Calculated properties

| compound | symmetry | functional | remark | Rh2Cu3–Ag2Cu3 mixing energy (R-3m endmembers as reference) [meV/atom] |
|---|---|---|---|---|
| Ag3RhCu6 | Pm | LDA | doubtful: it includes the strain energy of another functional's geometry | 43.61 |
| AgRh3Cu6 | Pm | LDA | doubtful: it includes the strain energy of another functional's geometry | 56.72 |
| AgRhCu3 | P2/m | LDA | doubtful: it includes the strain energy of another functional's geometry | 92.52 |